r2SCAN predicts that SrNiZr2N4 (Cmcm) has a C44 of 89.0 GPa, a C55 of 97.0 GPa and a C66 of 79.4 GPa.
r2SCAN predicts that Ti6TaBi (Amm2) has a C11 of 169 GPa, a C12 of 105 GPa, a C13 of 56.2 GPa, a C22 of 140 GPa, a C23 of 89.3 GPa and a C33 of 188 GPa.